{"formula": "adsorbate-free W (110) facet", "case": "surface W atom (bonded to 10 W, and to C and S of the adsorbate; level with the adsorbate-free surface's top heavy atom) beside reacted PhSH (split into C6H5S (on W) and H (on W)), coverage 0.88 per nm²", "xc": "r2SCAN on r2SCAN+rVV10 geometries", "remark": "other products may be lower", "Bader atomic charge q(W) in the electronic ground state [e]": 0.38, "atoms-in-molecules (AIM) charge on W with the core vacancy present and its charge counted [e]": -0.20}